First-principles data

Task: estimate the DFT (LDA) result for AuCu3-type YIn₃ (space group #221).
Answer: G_Hill 32.68 GPa, VRH Young's modulus 84.68 GPa, elastic stiffness coefficient c11 109.6 GPa, elastic stiffness coefficient c12 48.77 GPa, elastic stiffness coefficient c44 34.30 GPa and Poisson's ratio (Hill) 0.296

Task: estimate the PET-OMat-S (machine-learned potential) result for FeMn₂CGa (space group #123).
Answer: G_Hill 80.78 GPa, VRH Young's modulus 203.2 GPa, elastic stiffness coefficient c11 295.0 GPa, elastic stiffness coefficient c12 58.10 GPa, elastic stiffness coefficient c13 60.21 GPa and elastic stiffness coefficient c33 313.5 GPa

Task: estimate the DFT (LDA) result for AgCuCl₂ (space group #156) (on the lattice of AgCuBr2).
Answer: G_Hill 9.16 GPa, VRH Young's modulus 24.35 GPa, elastic stiffness coefficient c11 31.37 GPa, elastic stiffness coefficient c12 16.14 GPa and elastic stiffness coefficient c13 17.77 GPa

Task: estimate the DFT-PBEsol result for AgYS₂ (space group #166).
Answer: G_Hill 17.93 GPa, VRH Young's modulus 49.94 GPa, elastic stiffness coefficient c11 140.7 GPa, elastic stiffness coefficient c12 63.56 GPa and elastic stiffness coefficient c13 57.50 GPa

Task: estimate the PET-OMAD-S (machine-learned potential) result for rock-salt yttrium mononitride (space group #225).
Answer: G_Hill 121.4 GPa, VRH Young's modulus 289.5 GPa, elastic stiffness coefficient c11 329.2 GPa, elastic stiffness coefficient c12 70.58 GPa and elastic stiffness coefficient c44 116.4 GPa

Q: What does SevenNet-0+D3(BJ) (machine-learned potential) give for Rb2BaMgP2O8 (space group P-3m1)?
A: The G_Hill is 34.94 GPa, the VRH Young's modulus is 90.66 GPa, the elastic stiffness coefficient c11 is 143.2 GPa, the elastic stiffness coefficient c12 is 73.32 GPa, the elastic stiffness coefficient c13 is 26.12 GPa and the elastic stiffness coefficient c33 is 139.8 GPa.

Task: estimate the MACE-MPA-0 (machine-learned potential) result for La2FeAl8 (space group P4/mmm).
Answer: G_Hill 59.08 GPa, VRH Young's modulus 139.8 GPa, elastic stiffness coefficient c11 148.1 GPa, elastic stiffness coefficient c12 35.40 GPa, elastic stiffness coefficient c13 35.50 GPa and elastic stiffness coefficient c33 153.1 GPa

Measurements on TaN (hcp) find a Young's modulus of 575.6 GPa.
Task: estimate the PET-OMat-S (machine-learned potential) result for θ-tantalum mononitride.
Answer: G_Hill 217.6 GPa, VRH Young's modulus 538.2 GPa, elastic stiffness coefficient c11 644.1 GPa, elastic stiffness coefficient c12 197.6 GPa, elastic stiffness coefficient c13 154.1 GPa and elastic stiffness coefficient c33 771.0 GPa

In experiments on ZnO (P63mc), the shear modulus is 45.5 GPa (298 K, isotropic average from single-crystal elastic constants), the Young's modulus is 129 GPa (approximate, value used for microwire), the Poisson's ratio is 0.348 (ceramic, 298 K, 1.8% porosity) and the longitudinal speed of sound is 6350 m/s.
Q: What does PBEsol+D3 give for ZnO (zinc(II) oxide)?
A: The G_Hill is 42.40 GPa, the VRH Young's modulus is 117.4 GPa, the E − E(P42/mnm) is -47.51 meV atom⁻¹, the Poisson's ratio (Hill) is 0.384 and the longitudinal wave speed c_L in a polycrystal is 6.234 km/s.

Q: What does PET-OMat-S (machine-learned potential) give for GaAlPSb (space group #156)?
A: The G_Hill is 31.42 GPa, the VRH Young's modulus is 79.73 GPa, the elastic stiffness coefficient c11 is 98.52 GPa, the elastic stiffness coefficient c12 is 37.82 GPa, the elastic stiffness coefficient c13 is 30.84 GPa and the elastic stiffness coefficient c33 is 122.4 GPa.

Task: estimate the EAM (force field) result for CoNi2Cu (space group C2/m).
Answer: G_Hill 75.62 GPa, VRH Young's modulus 197.2 GPa, Poisson's ratio (Hill) 0.304, longitudinal wave speed c_L in a polycrystal 5.485 km/s, v_t (polycrystal) 2.913 km/s and Debye characteristic temperature from elastic data 433.5 K

Task: estimate the PET-OMAD-S (machine-learned potential) result for CdZn₂Te₃ (space group #156).
Answer: G_Hill 19.51 GPa, VRH Young's modulus 51.14 GPa, elastic stiffness coefficient c11 74.41 GPa, elastic stiffness coefficient c12 30.64 GPa, elastic stiffness coefficient c13 28.01 GPa and elastic stiffness coefficient c33 83.44 GPa

Q: What does PET-OMAD-S (machine-learned potential) give for CaInGe (space group #189)?
A: The G_Hill is 18.26 GPa, the VRH Young's modulus is 48.69 GPa, the elastic stiffness coefficient c11 is 71.03 GPa, the elastic stiffness coefficient c12 is 37.81 GPa, the elastic stiffness coefficient c13 is 36.79 GPa and the elastic stiffness coefficient c33 is 72.12 GPa.

Task: estimate the PET-MAD-S 1.6 (machine-learned potential) result for pyrite-type zinc diselenide.
Answer: G_Hill 34.50 GPa, VRH Young's modulus 87.57 GPa, elastic stiffness coefficient c11 95.67 GPa, elastic stiffness coefficient c12 46.99 GPa and elastic stiffness coefficient c44 43.58 GPa

Task: estimate the SevenNet-l3i5 (machine-learned potential) result for B1 scandium mononitride.
Answer: G_Hill 140.6 GPa, VRH Young's modulus 341.6 GPa, elastic stiffness coefficient c11 376.6 GPa, elastic stiffness coefficient c12 110.7 GPa, elastic stiffness coefficient c44 146.0 GPa and Poisson's ratio (Hill) 0.214

Q: What does MACE-MPA-0 (machine-learned potential) give for Ag₂ZnSnO₄ (space group #164)?
A: The G_Hill is 18.40 GPa, the VRH Young's modulus is 51.88 GPa, the elastic stiffness coefficient c11 is 130.2 GPa, the elastic stiffness coefficient c12 is 61.52 GPa, the elastic stiffness coefficient c13 is 75.23 GPa and the elastic stiffness coefficient c33 is 204.4 GPa.